We ran r²SCAN+rVV10 with independent particles and HSE06's gap on CsSbSe<sub>2</sub> (P2<sub>1</sub>/c) (gap: HSE06, wavelength: 589, thickness: 500) and found that its high-frequency dielectric constant ε<sub>∞</sub> in the independent-particle approximation is 6.80.

We ran PBE on La4Pt3Si2Te2 (Imm2) and found that its mean atomic volume is 25.5 Å³/atom.

When LiPbOBr (P4/nmm) is calculated with r2SCAN, the mean atomic volume is 23.4 Å³/atom.

When PtIrF8 (P-1) is calculated with r2SCAN, the calculated smallest valence-to-conduction band separation at the same k-point is 0.40 eV.

When antifluorite K₂PtCl₆ (Fm3̄m) is calculated with HSE06 under pressure (with r²SCAN+rVV10's cells and pressures), the volume deformation potential a<sub>V</sub> of the HSE06 gap is 2.05 eV and the change in the lowest direct HSE06 energy gap per unit volumetric strain is 2.05 eV.

We ran r2SCAN on K<sub>2</sub>PtIrTe<sub>4</sub> (P-3m1) and found that its formation energy per atom is -0.63 eV atom⁻¹.

We ran r2SCAN on Cu5F14 (P-1) and found that its mean atomic volume is 11.0 Å³/atom.

When Li<sub>5</sub>Al<sub>2</sub>Mo<sub>3</sub>O<sub>10</sub> (Cmc2<sub>1</sub>) is calculated with r²SCAN+U, the net spin moment is 0.00 μB per atom.

We ran PBE on FeCrWO<sub>6</sub> (Cmmm) and found that its formation energy per atom is -1.83 eV atom⁻¹.

We ran r2SCAN on RhSbP (P21/c) and found that its D<sub>calc</sub> is 7.65 g cm⁻³, its formation energy with respect to competing phases is -4 meV/atom and its cohesive energy (E<sub>coh</sub>) is 4.42 eV atom⁻¹.

We ran HSE06 on LuTaO<sub>4</sub> (P2<sub>1</sub>2<sub>1</sub>2) and found that its net spin moment is 0.00 μB per atom.

We ran r2SCAN on rhombohedral perovskite LaCuO<sub>3</sub> and found that its net spin moment is 0.00 μB per atom.